Simulation summary

Calculations on the reaction O-H* + Ru(C6H6)(chd) → O-Ru(C6H6)(chd·H)* (Ru(C6H6)(chd) = (benzene)(1,3-cyclohexadiene)ruthenium) at a full inhibitor layer of bis(dimethylamino)dimethylsilane (bound by SiMe2(NMe2)2 + H* → SiC4H12N* + C2H7N; 0.7 per nm²) on methylated amorphous SiO2 (a model of SiOCH), with 2.8 Si-CH3 and 1.4 OH per nm² (1.45 nm² cell) with optB88-vdW//r²SCAN+rVV10 (remark: not checked against measurements; a spectator ligand has slipped on or left its metal; one patch of a glass that a learned potential made; the slab may have a lower form) yield a TS energy relative to separated reactants of 1.13 eV, an activation energy Ea referenced to the adsorbed state of 2.02 eV and an inhibitor-induced shift in transition-state energy (inhibited minus uninhibited surface, each at its best site) of 1.16 eV.